DFT results

With r2SCAN+rVV10, we obtain for monoclinic BaSn3O4 (P2_1/c) a total magnetic moment per atom of 0.00 μ_B/atom.

With r2SCAN+rVV10, we obtain for the (110) tetragonal SrNdAlO4 surface (I4mm) (remark: 4f levels left out) an electron affinity χ from a semilocal functional of 2.53 eV and an ionization potential (semilocal DFT) of 6.23 eV.